DFT results

formula; case; theory; remark; slab HOMO energy vs. vacuum before reaction [eV]; lowest unoccupied energy level of the starting slab with respect to vacuum [eV]
amorphous SiO2 with a surface OH density of 4.1 nm⁻²; "reaction O-H* + (O)2Zr(NEtMe)2* → (O)3Zr(NEtMe)* + HNEtMe (later ligand exchange; following O-H* + Zr(NEtMe)4 → O-Zr(NEtMe)3* + HNEtMe and then O-H* + O-Zr(NEtMe)3* → (O)2Zr(NEtMe)2* + HNEtMe; the grafted Zr is bonded to two O of the surface), 1.45 nm² cell"; r2SCAN+rVV10; one patch of a glass that a learned potential made; -5.57; -1.64